Simulation summary

Crystal	System	Functional	Remark	Result
neutral Cs atom interacting with a neutral Os atom in vacuum	lowest state found, classical two-body scattering using the repulsive portion of V(R), COM collision energy	scalar-relativistic MP2	not checked against measurements	momentum-transfer cross section (at 100 eV) 5.76 Å²
an isolated pair of neutral Sn and Ir atoms	lowest electronic state found, classical scattering by the repulsive part of the potential, by centre-of-mass energy	scalar-relativistic LDA	not checked against measurements	momentum-transfer cross section (at 100 eV) 5.51 Å²; momentum-transfer cross section (at 300 eV) 3.67 Å²; momentum-transfer cross section (at 1000 eV) 2.13 Å²; momentum-transfer cross section (at 3000 eV) 1.20 Å²